Simulation summary

KTlO$_2$ in P$\bar{3}$m1, trigonal / DFT (LDA) / calculated smallest direct gap: 1.118 eV